Computed values

monoclinic Al2SeS2 (C2/m) / r2SCAN+rVV10 / exfoliation energy: 15.6 meV/Å² / exfoliation energy: 34 meV/atom / layer ionisation energy: 6.19 eV / layer electron affinity: 3.59 eV